| crystal | space group | system | method | result |
|---|---|---|---|---|
| BaMg2AsBi | P3m1 | - | TASK | electron effective mass 0.39 m₀ |
| Hf4N2AsTe | P-6m2 | same cell size and shape as Hf4C2AsTe | DFT (PBEsol) | electrical resistivity at 300 K 37.2 μΩ-cm |
| ZrTl3Y3Te8 | R-3m | - | PET-OMAD-S (machine-learned potential) | bulk elastic modulus 29 GPa |
| BiYNa2Te4 | P2/m | biaxially strained by +1% in the (100) plane | HSE06 hybrid DFT | calculated E_g (direct) 2.040 eV |